1. bixbyite In2O3 [Ia-3], vacancy of In, charge -2, spin 1/2, on the In site with 6 O at a mean 2.19 Å, about C1 symmetry: PBEsol on HSE06 geometries (remark: this charge is never the stable one) net spin on all the In atoms -0.02 electrons, net spin on all the O atoms 1.02 electrons